Computed values

1. gaseous CoCl2(C2H4), name: dichloro(ethylene)cobalt: ωB97M-V//ωB97X-D3(BJ) Co 3d share of the extra electron's orbital in the relaxed anion 96 %, root-mean-square radius of the extra electron's orbital in the relaxed anion 0.9 Å